First-principles data

Q: What does PBEsol with a finer k-mesh on r²SCAN+rVV10 geometries give for an orthorhombic (Pca2_1) ZrO2(001) ferroelectric capacitor with W(110) electrodes at zero bias (8 cation planes thick, bcc W strained to fit the film, abrupt single-domain model, polarization counted from cubic fluorite, with 1/2 F added for each outermost cation at its top interface, polarized away from the top interface) (remark: the same calculation in HSE06 missed its lab check)?
A: The Φn (P pointing away from the interface) is 1.07 eV, the conduction-band offset from the electrode Fermi level (P toward the interface) is 1.62 eV, the hole SBH at the interface on the tail side of the polarization vector is 2.78 eV and the hole Schottky barrier height with polarization pointing toward the interface is 2.23 eV.

Task: estimate the PBEsol with a finer k-mesh on r²SCAN+rVV10 geometries result for a shorted capacitor of wurtzite AlN (0001) between TaC(110) electrodes (8 cation planes thick, rock-salt TaC strained to fit the film, abrupt single-domain model) (remark: the same calculation in HSE06 missed its lab check; an electrode reconstructed).
Answer: Φn (P pointing away from the interface) 2.21 eV, conduction-band offset from the electrode Fermi level (P toward the interface) 2.14 eV, hole SBH at the interface on the tail side of the polarization vector 2.00 eV and hole Schottky barrier height with polarization pointing toward the interface 2.08 eV